| Formula | Space group | Case | Theory | Remark | Result | experiment |
|---|---|---|---|---|---|---|
| triclinic C3H6N8 | P-1, No. 2 | at 1.5 GPa | HSE06+BSE | - | binding energy of the lowest direct exciton 1.067 eV; energy of the lowest bright exciton 4.199 eV; refractive index at 589 nm with excitons 1.957 | - |
| trigonal FeCoSi | P3m1, No. 156 | +2% biaxial strain in the (11-20) plane, other dimensions held | DFT-PBEsol | doubtful | energy relative to the unstrained cell 12.74 meV/atom | - |
| monoclinic Sc3ZrRu4 | C2/m, No. 12 | - | DFT-HSE06 | - | computed band gap 0.0 eV | - |
| monoclinic CuZnP2O7 | C2, No. 5 | - | DFT-PBEsol | - | largest spin moment on one atom 0.643 μB | - |
| VNi7 | Fm-3m | - | AM05+SOC | - | density of states within about 0.2 eV of the Fermi level 1.313 states/eV per atom; largest spin moment on one atom 0.448 μB; largest orbital moment on one atom, in size 0.051 μB | - |
| monoclinic LuBi3Mo4N12 | C2, No. 5 | - | PET-OMAD-S (machine-learned potential) | without LO-TO splitting | highest zone-center phonon 974 cm⁻¹ | - |
| rhombohedral Cd4Se3Te | R3m, No. 160 | - | evGW0@r2SCAN | - | computed smallest direct gap 1.079 eV | - |
| orthorhombic Y3Sc2InN6 | Pmm2, No. 25 | - | MACE-MPA-0 (machine-learned potential) | - | formation energy -1.4 eV per atom | - |
| rhombohedral CoPd5 | R32, No. 155 | -2% biaxial strain in the (0001) plane | DFT-PBEsol | - | density of states within about 0.2 eV of the Fermi level 1.251 states/eV per atom; spin polarisation near the Fermi level -62.37 %; largest spin moment on one atom 2.236 μB; energy relative to the unstrained cell 13.48 meV/atom; mean in-plane stress, positive in tension -8.209 GPa | - |
| tetragonal VNi2Al | P4/mmm, No. 123 | -2% biaxial strain in the (001) plane | DFT-r2SCAN | - | computed band gap 0.0 eV | unstrained VNi2Al (Heusler, Fm-3m): band gap = 0 eV (a metal, no gap) |
| orthorhombic FeCoPtPd | Pmmm, No. 47 | - | DFT-PBEsol | - | formation energy -0.1 eV per atom | - |
| rhombohedral Ca4As2ClI | R-3m, No. 166 | - | DFT-HSE06 | - | volume 29 Å³ per atom | - |
| trigonal Hf4TiS5Se5 | P3m1, No. 156 | +2% biaxial strain in the (0001) plane | HSE06+D3(BJ) | - | computed band gap 0.9 eV | - |
| NdCuPb | P63/mmc | - | DFT-HSE06 | not the ground state | magnetic moment 1.0 μB per atom | - |
| monoclinic BaCdTiSe4 | P21/m, No. 11 | - | DFT-r2SCAN | - | computed smallest direct gap 1.863 eV | - |
| orthorhombic strontium tin oxide | Imma, No. 74 | +3.6% uniaxial strain along [010] | rigid-ion Morse (force field) | - | energy relative to the unstrained cell 10.91 meV/atom; uniaxial stress, positive in tension 6.982 GPa | - |